Q: What does r2SCAN meta-GGA give for neutral Si on the Ge site in tetragonal ordered Sn0.5Ge2Si0.5N4 in I-4 (28-atom cell, μi = μi(pure element))?
A: The defect formation energy is -2.4 eV.

Q: What does HSE06 hybrid DFT give for orthorhombic intermetallic Ti3Ru(010) in Immm (13.3 Å thin film)?
A: The electronic density of states near the Fermi level (within about 0.2 eV) is 0.700 states/eV per atom.

Task: estimate the PBEsol+DMFT result for a Zn dopant on a Fe site (9-fold site) in tetragonal intermetallic Fe3Al4 in I4/mmm (sublattice concentration 1/15).
Answer: largest long-lived d-shell local moment in the paramagnetic state 1.171 Bohr magnetons and largest unscreened (instantaneous) d-shell local moment 1.996 Bohr magnetons

Q: What does r2SCAN+D3(BJ) give for a sheet of Te2As2Se in R-3m (2 layers)?
A: The energy of cleavage is 0.4 J/m^2.

Q: What does r2SCAN meta-GGA give for a N dopant on an O site in rhombohedral Ca2SrTeO6 in R-3 (sublattice concentration 1/18)?
A: The total spin moment per cell is 1 Bohr magnetons and the max. atomic spin moment ms is 0.698 Bohr magnetons.

Task: estimate the BEEF-vdW result for orthorhombic BiAlO3 (bismuth aluminum oxide) in Pnma.
Answer: computed direct gap Eg,dir 2.825 eV

Q: What does SOGGA11 give for Ni substituting for Co (3-fold site) in Mn2Co21B6 in Fm-3m (1 in 21)?
A: The electronic density of states near the Fermi level (within about 0.4 eV) is 1.337 states/eV per atom, the DOS spin polarization near EF is -20.08 %, the total spin moment per cell is 25.13 Bohr magnetons and the max. atomic spin moment ms is 2.754 Bohr magnetons.

Q: What does PET-MAD-S 1.6 (machine-learned potential) give for orthorhombic intermetallic AgAu5Cu10 in Immm?
A: The mean atomic volume is 14 A^3/atom.